Computed values

crystal & system & method & remark & ΔE_v relative to wurtzite (anion alignment) [eV] & lowest unoccupied level relative to that of the wurtzite phase, aligned at the anions [eV] \\
\hline
layered hexagonal (held flat) GaN with Ge on 6.25% of the cation sites and compensating vacancies on 2.08% of the cation sites & stress-free, one quasi-random Ga44Ge3N48 cell & HSE06 on r²SCAN+rVV10 geometries & not checked against measurements & -0.48 & -0.05 \\
(Zn, V)-codoped AlN in the rocksalt structure (25% and 12.5% of cation sites, respectively) & σ = 0, single SQS configuration, Al₃₀Zn₁₂V₆N₄₈ & HSE06 on r²SCAN+rVV10 geometries & not checked against measurements & -0.30 & 0.16 \\